Formula, Space group, Case, Theory, Remark, Result, measured
SnGe₂Te₃, Cm, -, PET-OMat-S (machine-learned potential), -, minimum optical phonon frequency ω_min at the Γ point (imaginary modes negative) 61.27 1/cm, -
Al2Ga3N3O3, Pmm2, -, LDA, -, average electron effective mass 0.29 mₑ, -
LaSnSbSe₆, P312, -, r2SCAN, -, density 5.350 g/cm3; ⟨dNN⟩ 2.710 Å; cell parameter a 6.791 Å; lattice parameter c 6.631 Å; Se-site bond length averaged over the 2 nearest neighbours 2.674 Å, -
Pt3Zn, P-6m2, -, PBEsol, -, ab-plane ρ × λ 5.578 10⁻¹⁶ Ω m²; ρ0 × λ (∥ c) 10.30 10⁻¹⁶ Ω m², -
TaZr2SiC4, P3m1, at 4.5 GPa, r2SCAN, -, mean atomic volume 13.9 Å³/atom, -
BeTe, P-3m1, -, HSE06+D3(BJ), -, calculated min. direct gap 3.370 eV, BeTe (F-43m): smallest direct gap 4.1 eV (298 K)
Ba₂Nb₂O₇, C2/m, -, PBEsol, -, static dielectric constant κ 8.5, -
Sc₂Te, P6₃/mmc, -, PBEsol, doubtful, phonon contribution to the basal-plane electrical resistivity at 300 K 118.1 μΩ cm; phonon resistivity ρph parallel to c at T = 300 K 128.5 μΩ cm; electron-phonon interaction constant lambda 0.610; mean free path of electrons at 300 K 1.475 nm, -
Mg₃Zn₃Se₅Te, P3m1, -, PET-OMAD-S (machine-learned potential), -, modulus of rigidity (Hill average) 17.53 GPa; E_Hill 47.19 GPa; elastic tensor component C11 75.50 GPa; elastic tensor component C12 41.22 GPa; elastic tensor component C13 34.14 GPa; elastic tensor component C33 89.11 GPa, -
α-V₂O₅, -, -, OFR2, doubtful: it includes the strain energy of another functional's geometry, formation energy from the elements -2.37 eV per atom, "formation enthalpy -373 kcal/mol, or -2.31 eV/atom (298 K)"
Mg2Al2S3Te2, P-3m1, -2.4% biaxial strain in the (0001) plane, r2SCAN+D3(BJ), -, mean atomic volume 23.0 Å³/atom, -
InAl3TeSe3, Cm, -, r2SCAN+rVV10, doubtful: it includes the strain energy of another functional's geometry, formation energy from the elements -0.67 eV per atom, -
Sm₂ZnAl, P4/mmm, -, PBEsol, -, mean atomic volume 24.2 Å³/atom, -
ordered Sn₀.₄Si₀.₄Ge₀.₂, R3m, -2.4% strain applied along the [0001] axis, r2SCAN, -, D(E) averaged from about 0.2 eV below to about 0.2 eV above EF 0.031 states/eV per atom; strain energy 6.219 meV atom⁻¹; uniaxial normal stress (compression negative) -3.158 GPa, -
BaTe₃, C2/m, -, PBEsol, -, minimum optical phonon frequency ω_min at the Γ point (imaginary modes negative) 33.58 1/cm, -
Nb₅W, Cmmm, -, HSE06, -, minimum optical phonon frequency ω_min at the Γ point (imaginary modes negative) 113.6 1/cm, -